| crystal | symmetry | case | theory | remark | largest atomic shift in the host crystal [Å] |
|---|---|---|---|---|---|
| KInO2 | R-3m | Li_i (q = 0), 28-atom host supercell | r2SCAN | - | 0.346 |
| CaLaAuGe | F-43m | B_i (q = 0), 32-atom host supercell | r2SCAN | - | 0.473 |
| ordered Sc0.5Al0.5N | Pmc21 | Al_i (q = 0), 32-atom host supercell | PBEsol | - | 2.126 |
| Ba2AuP | R-3m | H_i (q = 0), 28-atom host supercell | r2SCAN | - | 0.129 |
| ordered In0.2Ga0.8P0.4Sb0.6 | R3m | P_i (q = 0), 30-atom host supercell | PBEsol | - | 0.848 |
| Ti6Cu5Al | P4mm | V_Cu (q = 0) (site 1 of 5), 48-atom host supercell | r2SCAN | - | 0.114 |
| MgYSn2 | I-42m | Mg_i (q = 0), 32-atom host supercell | r2SCAN | - | 0.511 |
| NiMoF6 | R-3 | neutral H interstitial, 32-atom cell | r2SCAN | - | 0.316 |
| Ca5Y3S8 | R-3m | N_i (q = 0), 32-atom host supercell | r2SCAN | - | 0.423 |
| cubic BaF2 | - | Ba_i (q = 0), 24-atom host supercell | HSE06 | - | 0.315 |
| La6IrP2Se3 | P-1 | neutral H interstitial, 36-atom cell | r2SCAN | - | 0.054 |
| Zr5CSb3 | P63/mcm | V_Zr (q = 0) (17-fold site), 36-atom host supercell | r2SCAN | - | 0.157 |
| Sc2BiSbTe6 | Cm | Sc_i (q = 0), 30-atom host supercell | r²SCAN+D3(BJ) | - | 0.169 |
| Sc5Fe2Cu | Fmmm | V_Fe (q = 0), 32-atom host supercell | r2SCAN | - | 1.018 |
| ordered La7In0.5Al0.5 | P4/mmm | Al_i (q = 0), 32-atom host supercell | r2SCAN | - | 1.258 |
| InBi | Cmce | In_i (q = 0), 32-atom host supercell | PBEsol | - | 1.131 |
| Ni3Fe | Cm | C_i (q = 0), 32-atom host supercell | r2SCAN | - | 0.103 |
| Ca2Ni4ZnP3 | P-4m2 | C_i (q = 0), 30-atom host supercell | r2SCAN | - | 0.682 |
| YPdAl | Pnma | neutral N interstitial, 24-atom cell | r2SCAN | - | 0.136 |
| YPt2B2C | I4/mmm | C_i (q = 0), 30-atom host supercell | r2SCAN | - | 0.625 |
| CaMgGe | P4/nmm | Ge_i (q = 0), 48-atom host supercell | r2SCAN | doubtful: the result may have an error that comes from the set-up or the analysis | 2.327 |
| Sc2SnN | P63/mmc | Sn_i (q = 0), 32-atom host supercell | PBEsol | - | 0.929 |
| Mg2BiO4 | I41/amd | C_i (q = 0), 28-atom host supercell | r2SCAN | - | 1.726 |
| Mn2AuC | P63/mmc | N_i (q = 0), 32-atom host supercell | r2SCAN | - | 0.340 |
| TaW7 | P-4m2 | H_i (q = 0), 32-atom host supercell | r2SCAN | - | 0.067 |
| SrSbAsO6 | P312 | Cu_i (q = 0), 27-atom host supercell | r2SCAN | - | 0.303 |
| In2GaAl3As6 | P31m | H_i (q = 0), 36-atom host supercell | r2SCAN | - | 0.490 |
| HfTi2SnS8 | P2/m | Hf_i (q = 0), 24-atom host supercell | r²SCAN+D3(BJ) | - | 0.383 |
| Cd6SSe5 | P31m | O_i (q = 0), 36-atom host supercell | HSE06 | - | 0.612 |
| Li2CaGe | Fm-3m | neutral Li interstitial, 64-atom cell | r2SCAN | - | 0.531 |
| Hf2V2C3N | Pmmm | neutral H interstitial, 32-atom cell | r2SCAN | - | 0.362 |
| SnSi3C | C2/m | neutral Si vacancy (next to 1 C), 30-atom cell | PBEsol | - | 0.472 |